DFT results

SrCaPd2Al4Si2 (C2), +1.2% biaxial strain in the (100) plane by r²SCAN -> D(E) averaged from about 0.2 eV below to about 0.2 eV above EF 0.265 states/eV per atom, E(ε) − E(0) 2.619 meV per atom, average of the two in-plane principal stresses (tension taken as positive) 1.748 GPa
V2Si (I4/mcm, tetragonal), fixed Ta2Si cell by PBEsol -> D(E) averaged from about 0.2 eV below to about 0.2 eV above EF 1.217 states/eV per atom
Hf6IrGa2 (P-62m, hexagonal), under 8 GPa by TPSS -> D(E) averaged from about 0.2 eV below to about 0.2 eV above EF 0.954 states/eV per atom
BaIrGe (P4/nmm, tetragonal) by PBEsol -> D(E) averaged from about 0.2 eV below to about 0.2 eV above EF 0.741 states/eV per atom
Heusler MnCo2Si (Fm-3m), +2.4% biaxial strain in the (001) plane, other dimensions held by HSE06 -> D(E) averaged from about 0.2 eV below to about 0.2 eV above EF 0.268 states/eV per atom, spin polarisation in the vicinity of the Fermi level 28.03 %, largest atomic spin magnetic moment 3.529 Bohr magnetons; vs measured: unstrained MnCo2Si (Heusler, Fm-3m): ordered moment 3.57 μB (for Mn)
CoPd4Zn (P4/mmm, tetragonal), under 12 GPa by r²SCAN (remark: doubtful: the cells may be in different spin or electronic states, so their differences needn't come from the stated change) -> D(E) averaged from about 0.2 eV below to about 0.2 eV above EF 0.612 states/eV per atom, spin polarisation in the vicinity of the Fermi level -52.10 %, largest atomic spin magnetic moment 2.225 Bohr magnetons, orbital moment of the most magnetic element 0.102 Bohr magnetons
VZrCN (R3m), +1% uniaxial strain along [0001], other dimensions held by r²SCAN -> D(E) averaged from about 0.2 eV below to about 0.2 eV above EF 0.440 states/eV per atom, avg. Fermi velocity vF 4.036 10⁵ m/s, E(ε) − E(0) 1.552 meV per atom, uniaxial stress (tension positive) 4.933 GPa
Au4In (Imma, orthorhombic) by LDA -> D(E) averaged from about 0.2 eV below to about 0.2 eV above EF 0.314 states/eV per atom
Y2Hf2Ir3 (R-3m, rhombohedral) by r²SCAN -> D(E) averaged from about 0.2 eV below to about 0.2 eV above EF 0.305 states/eV per atom
La3PbB (Pm-3m, cubic), fixed Tm3PbB cell by PBEsol+U+SOC -> D(E) averaged from about 0.2 eV below to about 0.2 eV above EF 0.441 states/eV per atom
Sc2OS2 (P4/nmm) by PBEsol -> D(E) averaged from about 0.2 eV below to about 0.2 eV above EF 0.191 states/eV per atom
Sc3Cu2Zn (P4/mmm) by WC -> D(E) averaged from about 0.2 eV below to about 0.2 eV above EF 0.732 states/eV per atom
Nb8Rh (I4/mmm, tetragonal) by PBEsol -> D(E) averaged from about 0.2 eV below to about 0.2 eV above EF 0.823 states/eV per atom
Ag2IrI6 (R-3, rhombohedral) by HISS -> D(E) averaged from about 0.2 eV below to about 0.2 eV above EF 0.894 states/eV per atom
Sr2Ga2Bi (Cmmm, orthorhombic), (001)-plane biaxial strain: +1% by HSE06 -> D(E) averaged from about 0.2 eV below to about 0.2 eV above EF 0.432 states/eV per atom, E(ε) − E(0) 0.980 meV per atom, average of the two in-plane principal stresses (tension taken as positive) 0.573 GPa
HfAuCuIn (F-43m, cubic) by WC -> D(E) averaged from about 0.2 eV below to about 0.2 eV above EF 0.341 states/eV per atom
ordered Ba0.5Sr0.5MgSi (P4mm, tetragonal), [100] axis strained uniaxially by -3.6% by HSE06 -> D(E) averaged from about 0.2 eV below to about 0.2 eV above EF 0.040 states/eV per atom
GeSbTe3 (P21/m), +2.25% shear strain between [010] and [100] by rev-vdW-DF2 (remark: doubtful) -> D(E) averaged from about 0.2 eV below to about 0.2 eV above EF 0.587 states/eV per atom
Ni3B2 (Immm) by PBEsol -> D(E) averaged from about 0.2 eV below to about 0.2 eV above EF 0.411 states/eV per atom
VRuGa (P63/mmc, hexagonal) by PBEsol -> D(E) averaged from about 0.2 eV below to about 0.2 eV above EF 0.721 states/eV per atom, polycrystalline shear modulus in the Voigt-Reuss-Hill approximation 54.71 GPa, E_Hill 151.6 GPa, elastic constant C11 358.5 GPa, elastic constant C12 205.0 GPa, elastic constant C13 102.0 GPa
Y3RhPd2Ga3 (P-62m, hexagonal) by HISS+SOC -> D(E) averaged from about 0.2 eV below to about 0.2 eV above EF 0.542 states/eV per atom
LaPt2SbAs (P4/nmm, tetragonal) by PBEsol -> D(E) averaged from about 0.2 eV below to about 0.2 eV above EF 0.300 states/eV per atom
TiCoGa2 (Cmcm, orthorhombic), fixed ZrCoGa2 cell by PBEsol -> D(E) averaged from about 0.2 eV below to about 0.2 eV above EF 0.603 states/eV per atom, polycrystalline shear modulus in the Voigt-Reuss-Hill approximation 48.48 GPa, E_Hill 125.2 GPa, νH 0.291, longitudinal acoustic velocity (polycrystalline average) 4.903 km/s, shear sound speed (polycrystalline) 2.661 km/s
Ti2MoGe2Si4 (C222, orthorhombic) by PBEsol -> D(E) averaged from about 0.2 eV below to about 0.2 eV above EF 0.303 states/eV per atom